Calculations on gaseous AlH(NHMe) (name: hydrido(methylamido)aluminium) with ωB97M-V//ωB97X-D3(BJ) yield an Al 3p weight in the excess-electron MO of the relaxed anion of 47 %, an Al 3s weight in the excess-electron MO of the relaxed anion of 34 %, a H 1s weight in the excess-electron MO of the relaxed anion of 12 %, a proportion of the additional electron's orbital in the relaxed negative ion not described by the free atoms' occupied shells of 5 % and a √⟨r²⟩ of the excess-electron orbital at the anion's equilibrium structure of 2.0 Å.